compound	case	theory	remark	result
the reactant complex of the gas-phase oxidative addition RhCl(CO) + CH4 → RhH(CH3)Cl(CO)	triplet	ωB97M-V//ωB97X-D3(BJ)	not checked against measurements; a structure keeps a stray imaginary mode	enthalpy relative to the separated reactants at 298 K -10.7 kJ/mol
bare, unpassivated (-111) surface of the monoclinic polymorph of ZrO2	surface Zr atom (bonded to 7 O, and to O of the adsorbate; 1.5 Å below the adsorbate-free surface's top heavy atom) beside reacted H2O2 (split into HO2 (on Zr) and H (on O)), adsorbed at a surface density of 0.75 × 10¹⁴ per cm²	r2SCAN on r2SCAN+rVV10 geometries	other products may be lower	ground-state partial charge on Zr from Bader analysis 2.66 e; final-state Bader charge of Zr, including the core-hole charge 2.70 e